Computed values

At the DFT-HSE06 level, LiBaAgGeS4 (space group P-421m) shows a calculated smallest direct band-gap energy Eg,dir of 2.71 eV and a calculated band gap with SOC of 2.71 eV.

At the r2SCAN+rVV10 level, GaGeO2(AsO4) (space group C2) shows a B0 of 29 GPa.

At the DFT-r2SCAN level, Hf2TaNbC4 (111) (space group P2/m) shows a surface energy γ of 1.71 J/m².

At the r2SCAN+rVV10 level, K2Hf3Pd9As3P4 (space group P-6) shows a mean atomic volume of 16.9 Å³ per atom.

According to r2SCAN+rVV10, KTiIO6 (space group P312) has a modulus of elasticity in shear of 28 GPa and a Young's modulus of 73 GPa.

At the DFT-r2SCAN level, Mg8TiHg5Zn2 (space group Pmm2) shows a modulus of elasticity in shear of 25 GPa and a Young's modulus of 65 GPa.

At the DFT-HSE06 level, Ca2NiCuAs2 (space group P-6m2) shows a mean atomic volume of 19.8 Å³ per atom.

At the r2SCANh level, Zr23TiO24N16 (space group Pmm2) shows a calculated band gap with SOC of 3.71 eV, a ρ_calc of 5.06 g/cc and a decomposition energy (negative if stable) of 20 meV atom⁻¹.